DFT results

compound	symmetry	functional	lowest optical vibration at Γ [cm⁻¹]	highest vibration at Γ, with the longitudinal shift [cm⁻¹]
K4Po3	R-3m	r2SCAN+rVV10	24	133